Calculated properties

According to r2SCAN, orthorhombic Mn2ZrCSi [Cmcm, No. 63] (moments aligned ferromagnetically) (remark: doubtful) has a lattice parameter b of 10.60 Å.
At the HSE06 level, hexagonal Ir2Si [P-62m, No. 189] shows a density of states within about 0.2 eV of the Fermi energy of 0.583 states/eV per atom.